Simulation summary

K$_2$BaGeSe$_4$ (I$\bar{4}$2m, no. 121) / HSE06 / calculated band gap: 2.69 eV
RuBr$_2$Cl (Amm2, no. 38) / r²SCAN+rVV10 / calculated band gap: 0.00 eV
SrSe$_3$ (P2$_1$, no. 4) / r²SCAN+rVV10 / calculated band gap: 1.18 eV
C$_{22}$H$_{24}$Eu$_2$O$_{16}$ (P$\bar{1}$, no. 2) / HSE06 / calculated band gap: 2.50 eV
FeSi3 (P21/m) / HSE06 / calculated band gap: 0.00 eV
PbAc3Ga5O14 (P321) / HSE06 / calculated band gap: 4.06 eV
NaC$_3$O$_3$N$_3$H$_3$Cl (P6$_3$/mmc, no. 194) / HSE06 / calculated band gap: 5.72 eV
ordered Ba$_{0.5}$Sr$_{0.5}$Ni$_2$V$_2$O$_8$ (I$\bar{4}$c2, no. 120) / HSE06 / calculated band gap: 4.33 eV
LiGaF$_4$ (Cmmm, no. 65) / HSE06 / calculated band gap: 8.16 eV
Cr$_2$Ta$_2$O$_{11}$ (R$\bar{3}$m, no. 166) / HSE06 / calculated band gap: 3.18 eV
rock-salt CsF (Fm-3m) / GW (G₀W₀@r²SCAN) / calculated band gap: 9.05 eV [experimental value: band gap 9.8 eV (rock salt, mostly low-temperature values)]
Ag$_4$HgGe$_2$S$_7$ (Cc, no. 9) / HSE06 / calculated band gap: 1.63 eV